TaWC2(11-20) (P-6m2), film thickness 5.9 Å / SOGGA / density of states within about 0.2 eV of the Fermi level: 0.659 states/eV per atom
Hf6CoPd2(010) (Amm2), film thickness 13.7 Å / HSEsol / density of states within about 0.2 eV of the Fermi level: 0.715 states/eV per atom
LaCoGe2 (Cmcm) / PBEsol / density of states within about 0.2 eV of the Fermi level: 0.589 states/eV per atom
Fe2CoNi3 (Cmmm), (010) surface, 10.4 Å film / PBEsol / density of states within about 0.2 eV of the Fermi level: 0.790 states/eV per atom / largest spin moment on one atom: 2.981 μB
MoP2 (Cmc21), (100) surface, 7.8 Å film / LDA / density of states within about 0.2 eV of the Fermi level: 0.764 states/eV per atom
SrRh2Zn (R-3m) / r2SCAN / density of states within about 0.2 eV of the Fermi level: 0.682 states/eV per atom / mean Fermi velocity: 2.484 10⁵ m/s
CaRuGa2 (R-3m) / WC / density of states within about 0.2 eV of the Fermi level: 0.436 states/eV per atom / mean Fermi velocity: 5.603 10⁵ m/s
Co4Pd(10-11) (R-3m), film thickness 6.6 Å / r2SCAN / density of states within about 0.2 eV of the Fermi level: 0.888 states/eV per atom / spin polarisation near the Fermi level: -70.16 % / largest spin moment on one atom: 2.167 μB
ZrNi5Al4(110) (P4/mmm), film thickness 6.1 Å / HSE06 / density of states within about 0.2 eV of the Fermi level: 0.421 states/eV per atom
MnB (Cmcm) / HSE06 / density of states within about 0.2 eV of the Fermi level: 0.254 states/eV per atom / spin polarisation near the Fermi level: -11.65 % / largest spin moment on one atom: 2.879 μB
Ba5Mg(110) (P4/mmm), film thickness 6.1 Å / HISS (remark: doubtful) / density of states within about 0.2 eV of the Fermi level: 1.048 states/eV per atom
HfZr3N4(110) (P4/mmm), film thickness 11.4 Å / r2SCAN (remark: doubtful) / density of states within about 0.2 eV of the Fermi level: 0.302 states/eV per atom
TiPtCuAl (F-43m), (110) surface, 10.8 Å film / PBEsol / density of states within about 0.2 eV of the Fermi level: 0.562 states/eV per atom
Cu6Zn5Al(010) (Cmmm), film thickness 6.3 Å / r2SCAN (remark: doubtful) / density of states within about 0.2 eV of the Fermi level: 0.497 states/eV per atom
Ni2SeS3 (P-3m1), atomically thin sheet, 2 ML / rVV10 / density of states within about 0.2 eV of the Fermi level: 0.456 states/eV per atom
Zr4AuAg (P4/mmm), (110) surface, 6.9 Å film / HSE06 / density of states within about 0.2 eV of the Fermi level: 1.033 states/eV per atom
Fe3C-type Pt3Si(001), film thickness 5.5 Å / PBEsol / density of states within about 0.2 eV of the Fermi level: 0.733 states/eV per atom
Mn2IrSi (F-43m), (110) surface, 4.1 Å film / PBEsol / density of states within about 0.2 eV of the Fermi level: 0.727 states/eV per atom / spin polarisation near the Fermi level: -48.38 % / largest spin moment on one atom: 3.817 μB
Sr2PdIn2Sn4(101) (I4/mmm), film thickness 22.7 Å / vdW-DF-C09 / density of states within about 0.2 eV of the Fermi level: 0.434 states/eV per atom
YNi4As2(001) (P4_2/mnm), film thickness 9.3 Å / HSE06 / density of states within about 0.2 eV of the Fermi level: 0.545 states/eV per atom
Sc3HfSn2C2(11-20) (P3m1), film thickness 6.7 Å / r2SCAN / density of states within about 0.2 eV of the Fermi level: 0.438 states/eV per atom
MnNi5(010) (Cmmm), film thickness 5.2 Å / HSEsol / density of states within about 0.2 eV of the Fermi level: 0.223 states/eV per atom / spin polarisation near the Fermi level: -2.20 % / largest spin moment on one atom: 3.761 μB
L12 Cu3Zn(111), film thickness 6.3 Å / PBEsol (remark: doubtful: the k-mesh, or the interpolation on it, may be too coarse) / density of states within about 0.2 eV of the Fermi level: 0.380 states/eV per atom
ZrMoS2Te2 (Cm), sheet, 1 layer / MGGAC / density of states within about 0.2 eV of the Fermi level: 0.715 states/eV per atom
CaAu2AgZn2 (P-3m1) / HSE06 / density of states within about 0.2 eV of the Fermi level: 0.311 states/eV per atom
BaIr2GaSn (P4/nmm) / vdW-DF3-opt1 / density of states within about 0.2 eV of the Fermi level: 0.435 states/eV per atom
Ca4Al2N, (110) film, about 8 Å thick (on the ordered crystal's own axes) / HSE12s / density of states within about 0.2 eV of the Fermi level: 0.339 states/eV per atom
Y3NiGa3Si2(10-10) (P-62m), film thickness 5.9 Å / MS-B86bl / density of states within about 0.2 eV of the Fermi level: 0.315 states/eV per atom
V4W3Mn (P4/mmm) / PBEsol / density of states within about 0.2 eV of the Fermi level: 0.577 states/eV per atom / shear modulus (Hill average): 91.72 GPa / Young's modulus (Hill average): 246.4 GPa / elastic constant C11: 430.6 GPa / elastic constant C12: 181.6 GPa / elastic constant C13: 172.1 GPa
Sr3AgIn (Cmcm), (001) surface, 11.3 Å film / r2SCAN (remark: doubtful) / density of states within about 0.2 eV of the Fermi level: 0.924 states/eV per atom
TaPd3, film, in (10-10) orientation,, ~14 Å thick ({10-10} of the parent hexagonal lattice), outermost Pd replaced by Au / PBEsol / density of states within about 0.2 eV of the Fermi level: 0.627 states/eV per atom
HfPd6Zn5 (Cmmm), (010) surface, 12.0 Å film / r2SCAN (remark: doubtful) / density of states within about 0.2 eV of the Fermi level: 0.531 states/eV per atom